Formula & Space group & Theory & Result \\
\hline
As$_{2}$Te$_{2}$Se & P2$_{1}$/c & r2SCAN+rVV10 & ΔE$_{f}$ -0.01 eV per atom \\
ZnGa2SnN4 & I-42m & r²SCAN & shear modulus μ 88 GPa; Young's modulus E 226 GPa \\